Task: estimate the PBE result for MgV2O6 (C2/m) (+1.6% uniaxial strain along [100]).
Answer: direction-averaged hole mass mh (harmonic mean) 3.275 m_0

Task: estimate the r2SCAN result for tetragonal Al2BiLaO6 (I-42m, no. 121) (under uniaxial strain of -1.5% in the [001] direction) (remark: doubtful).
Answer: direction-averaged hole mass mh (harmonic mean) 1.413 m_0

Q: What does r2SCAN give for an isolated sheet of S5SeW3 (uniaxial ε = +2.25% along the shortest lattice translation) (remark: doubtful)?
A: The direction-averaged hole mass mh (harmonic mean) is 1.997 m_0.

Q: What does mBJ give for rhombohedral GeOs4Si3 (R3, no. 146) (biaxially strained by -3% in the (11-20) plane)?
A: The direction-averaged hole mass mh (harmonic mean) is 0.975 m_0.